DFT results

Compound  Symmetry  Theory  Remark  Formation energy [eV per atom]  measured
N4 Ta1 W3  C2  r²SCAN+SOC  -  -0.46  -
Ir2 O8 Ru1 Ti1  Imm2  DFT (PBEsol)  -  -1.46  -
Al2 Ge1 La2 Pb3  P3m1  SevenNet-0 (machine-learned potential)  -  -0.29  -
Co1 Cr1 Pt2  I4/mmm  DFT (r2SCAN)  not the ground state  -0.23  -
Al3 In2 P3 Sb2  Imm2  r²SCAN+rVV10  doubtful: it includes the strain energy of another functional's geometry  -0.38  -
I1 O4 Rb1  I41/a  hybrid DFT (HSE06)  doubtful: two programs disagree under PBEsol  -0.71  -
G-phase Ti6Ni7Al16  -  DFT (PBEsol)  -  -0.58  -
N1 Ti1 Zr2  P63/mmc  r²SCAN+D3(BJ)-ATM+SOC  doubtful: it includes the strain energy of another functional's geometry  -0.95  -
Ga2SnTe  I-42d  r²SCAN+D3(BJ)  doubtful: it includes the strain energy of another functional's geometry  -0.17  -
Pd2 Sc1 Sn1  P63/mmc  hybrid DFT (HSE06)  doubtful: it includes the strain energy of another functional's geometry  -1.00  -
La3Au2Ag3  P-62m  DFT (PBEsol)  -  -0.48  -
B8 Fe1 Mo6 V1  Cm  BEEF-vdW  doubtful: it includes the strain energy of another functional's geometry  -0.48  -
Ni3 V2  Cmcm  DFT (r2SCAN)  doubtful: it includes the strain energy of another functional's geometry  -0.18  -
In3 La2 Te6 Y1  C2/m  PET-OMat-S (machine-learned potential)  -  -1.06  -
S1 Se1 Sr3 Te1  C2/m  hybrid DFT (HSE06)  -  -2.14  -
Cl6 Mo1 Na2  P-31m  DFT (r2SCAN)  -  -1.51  Cl6 Mo1 Na2 (phase not stated): formation enthalpy = -1376 kJ/mol, or -1.585 eV/atom (single crystal, 298 K)